DFT results

## Sc2NiAl (space group P4/mmm)
mBEEF results
density of states within about 0.2 eV of the Fermi energy: 0.557 states/eV per atom
avg. Fermi velocity vF: 3.923 10⁵ m/s

## Ga2Pt2Ca (space group I4/mmm), (100)-oriented surface, 6.1-Å-thick slab
r2SCAN+rVV10 results
remark: doubtful
density of states within about 0.2 eV of the Fermi energy: 0.350 states/eV per atom

## GaCo2Y2 (space group Cmmm)
HSE06 results
density of states within about 0.2 eV of the Fermi energy: 0.458 states/eV per atom
spin polarization around the Fermi energy: -2.90 %
maximum site-projected spin moment: 1.612 μ_B

## Ti6C2O (space group P42/mnm), (001)-oriented surface, 9.2-Å-thick slab
HSEsol results
remark: doubtful: the k-mesh, or the interpolation on it, may be too coarse
density of states within about 0.2 eV of the Fermi energy: 0.461 states/eV per atom

## Hf3CSb (space group Cmcm), (100) surface, 5.2 Å film
PBEsol results
density of states within about 0.2 eV of the Fermi energy: 0.889 states/eV per atom

## Co2Fe7 (space group P-3m1)
HSE06 results
density of states within about 0.2 eV of the Fermi energy: 0.372 states/eV per atom
spin polarization around the Fermi energy: -54.76 %
maximum site-projected spin moment: 3.027 μ_B

## SnSc2N (space group R-3m), (11-20)-oriented surface, 9.8-Å-thick slab
HSE06 results
density of states within about 0.2 eV of the Fermi energy: 0.379 states/eV per atom

## NbTi2Si6 (space group C222), (001)-oriented surface, 6.6-Å-thick slab
PBEsol results
density of states within about 0.2 eV of the Fermi energy: 0.972 states/eV per atom